Sr$_{3}$BPO$_{3}$ [P6$_{3}$/mmc, no. 194] by RPBE -> theoretical width of the largest electronic gap close to E$_{F}$ 2.305 eV, theoretical ε(lowest unoccupied) − ε(highest occupied) 2.305 eV
In$_{2}$Bi [P6$_{3}$/mmc, no. 194] by PBE -> electronic DOS in a window of about ±0.2 eV centered on the Fermi energy 0.396 states/eV per atom
CdH2O2, N substituting for O in a sheet, 1 in 14 by HSE06+D3(BJ) (remark: doubtful) -> E$_{vac}$ − E$_{CBM}$ 3.1 eV
B3 aluminium antimonide, (110) surface, thickness t = 6.6 Å by revPBE+D3 -> valence band maximum below the vacuum level 4.9 eV [measured: ionisation energy = 5.22 eV (single crystal, (110) face, 2e+17 carriers per cm³, 300 K, p-type, photoemission threshold)]
columbium carbide (NbC), (0001) thin film, ~9 Å thick, outermost Nb replaced by Ta by PBEsol -> work function φ 3.7 eV
ScInN2 [P4/mmm], (110) surface, 9.0 Å film by HSE06 -> theoretical band-gap energy 1.1 eV
Al2InGa3Sb6 [P31m], (10-10) surface, 13.1 Å film by PBEsol -> ⟨d$_{NN}$⟩ 2.651 angstrom, separation of the film's two opposite outermost atomic planes 11.78 angstrom, shortest interatomic contact 2.607 angstrom
Al$_{5}$GaN$_{6}$ [P31m, no. 157] by PBEsol -> bulk modulus K 200 GPa
Mg4CdS5 [R3m], I substituting for S (site 1 of 5), 6.67% I by r²SCAN (remark: doubtful: the moment doesn't fit the electron count, so bands are partly filled on this k-mesh) -> cell spin magnetic moment 0.556 μ_B, maximum site-projected spin moment 0.040 μ_B
Cu$_{2}$Zn [C2/m, no. 12] by PBE -> lattice parameter a 8.637 angstrom, lattice parameter b 2.644 angstrom, c 7.366 angstrom, ρ 8.350 g/cm³, ⟨d$_{NN}$⟩ 2.596 angstrom, ∠(a, c) of the conventional cell 114.5 degrees
NbMoCN [P3m1, no. 156], O replacing C, substitution level 1/9 by PBEsol -> ΔE$_{sub}$ -3.0 eV
TaNbO5 [C2/m] by SevenNet-l3i5 (machine-learned potential) -> atomic volume 14 Å^3/atom
beta′-CuZn, (110) surface, thickness t = 18.8 Å by revPBE+D3(BJ) -> work function φ 4.5 eV
rutile hafnium(IV) oxide, (110) surface, thickness t = 13.8 Å by revPBE (remark: doubtful: it includes the strain energy of another functional's geometry) -> surface energy σ 0.8 J/m2
Na2Au2TeSe [Amm2], (010) surface, 9.3 Å film by HSE06 -> theoretical band-gap energy 2.9 eV
Bi$_{6}$TeSe$_{5}$ [P3m1, no. 156], neutral Se vacancy (site 2 of 5), pure-element reservoirs, 36-atom supercell by PBEsol+D3(BJ) (remark: doubtful: it includes the strain energy of another functional's geometry) -> E$_{form}$ 2.2 eV
InGaSe2 [R3m], sheet, 2 layers by rVV10 -> cleaving energy 0.3 J/m2
LiAgCO$_{3}$ [P2$_{1}$, no. 4] by SevenNet-0 (machine-learned potential) -> Debye temperature (elastic) 268.1 K
AgAlTe2 [I-42d] by PET-OMAD-S+D3(BJ) (machine-learned potential) -> formation energy -0.2 eV/atom
silicon(IV) oxide (SiO$_{2}$), (100) thin film, ~8 Å thick, outermost O replaced by Se by PBEsol -> work function φ 3.5 eV
Ba3Si4 [P42/mnm] by HSE06 -> theoretical width of the largest electronic gap close to E$_{F}$ 0.224 eV, theoretical ε(lowest unoccupied) − ε(highest occupied) 0.224 eV
ordered In$_{0.5}$Ga$_{0.5}$P [P3m1, no. 156], (11-20) surface, thickness t = 4.0 Å by PBEsol+D3 -> valence band maximum below the vacuum level 5.7 eV
TaNb$_{3}$AsP$_{3}$ [Cm, no. 8] by PET-MAD-S 1.6 (machine-learned potential) -> bulk modulus K 166 GPa
Pb$_{4}$SnS$_{2}$Te$_{3}$ [C2/m, no. 12], neutral Sn-on-Te antisite defect (site 1 of 2), 30-atom simulation cell by PBEsol (remark: doubtful: the cell's symmetry or starting geometry may have kept it from a lower structure) -> mean outward NN displacement Δr around the defect -0.079 angstrom, maximum host-atom displacement 0.133 angstrom
CsCl-type caesium iodide, neutral interstitial Cs, 32-atom simulation cell by PBE -> maximum host-atom displacement 1.333 angstrom
Ga4Al2As5N [Pm] by PW91 -> theoretical band-gap energy 0.0 eV
MgZn$_{2}$O$_{3}$ [I-4m2, no. 119], neutral O vacancy (next to 4 Zn), in-plane strain: -2.4% biaxial, plane: (001), cell size: 30 atoms, μ$_{i}$ = μ$_{i}$(pure element) by r²SCAN -> E$_{form}$ 4.0 eV
Mg$_{2}$Zn [C2/c, no. 15], (001) surface, thickness t = 12.5 Å by PBE -> ⟨d$_{NN}$⟩ 2.927 angstrom, separation of the film's two opposite outermost atomic planes 10.19 angstrom, shortest interatomic contact 2.912 angstrom
VCoSi, (110) film, about 12 Å thick (on the ordered crystal's own axes), with Ti for the outermost Si by LDA (remark: doubtful) -> work function φ 4.3 eV
B$_{3}$P$_{2}$N, atomically thin sheet by PBE (remark: doubtful: the cell and its end members may not have kept one structure) -> enthalpy of mixing from the two-dimensional end members BN and BP of the same structure type 156.7 meV atom⁻¹
Zr$_{4}$AuP [P4/mcc, no. 124], (101) surface, thickness t = 6.2 Å by PBE (remark: doubtful: it includes the strain energy of another functional's geometry) -> surface energy σ 1.7 J/m2
Si$_{4}$GeC$_{3}$ [P-43m, no. 215], Ga replacing Si, substitution level 1/16 by PET-OMat-S (machine-learned potential) -> ΔE$_{sub}$ 0.8 eV